Calculations on orthorhombic W3Mn3B4 [Amm2] with r²SCAN yield a site magnetic moment (max.) of 2.48 Bohr magnetons, a saturation magnetization of 0.00 T, a magnitude of the spin polarization at the Fermi level of 0.00 % and a magnetic energy difference ΔE = E_other − E_FM (lowest-energy other order) of -13 meV per magnetic atom.
With r²SCAN, we obtain for the (0001) surface of Fe3C [P6322] a work function φ of 5.1 eV.
With r²SCAN, we obtain for tetragonal HfZr3O8 [I-42m] a compression modulus of 190 GPa.
With r²SCAN, we obtain for the (11-1) surface of FeAsS [P21/c] (no spin) a surface formation energy of 1.5 J m-2.